## ordered Sn0.8Si0.2 (I41/a)
r²SCAN results
volume: 32 Å³/atom

## Cu3Si3B2 (P-1), no spin
r²SCAN results
mass per unit volume: 5.01 g/cm^3
crystal binding energy relative to isolated atoms: 4.66 eV/atom
N(EF): 0.19 per eV per atom

## Mg2Sn3O8 (P63mc)
r²SCAN results
volume: 12 Å³/atom

## Mg2(SO4)S (Pna21)
r2SCAN+rVV10 results
mass per unit volume: 2.35 g/cm^3
energy above the convex hull of competing phases: 135 meV/atom
crystal binding energy relative to isolated atoms: 4.61 eV/atom

## CrTc2O2F7(100) surface (C2/c)
r2SCAN+U results
remark: may be polar
surface energy: 1.0 J/m^2

## SrCu4O3 (Cm)
r²SCAN results
volume: 14 Å³/atom

## CuZr2MoN4 (P21/m)
r²SCAN results
formation energy from the elements: -1.0 eV/atom

## Mn5Pd2Au (P4/mmm)
r²SCAN results
bulk modulus B: 118 GPa